F/Si(100)-(2×1) (two F per dimer, one on each atom), recoil ejection of SiF from the surface, single trajectory, recoil energy 8.553 eV, whole SiF group kicked along the outward surface normal, 3 Si–Si bonds to the surface, group's Si atom 1.51 Å below the topmost atom, 1.18 nm² cell, 0 K by r2SCAN molecular dynamics -> Δz(SiF, t = 8.97 fs) 0.52 Å, Δz(SiF, t = 18.77 fs) 1.03 Å, Δz(SiF, t = 30.52 fs) 1.52 Å, Δz(SiF, t = 45.05 fs) 2.03 Å, Δz(SiF, t = 60.59 fs) 2.51 Å, Δz(SiF, t = 80 fs) 3.05 Å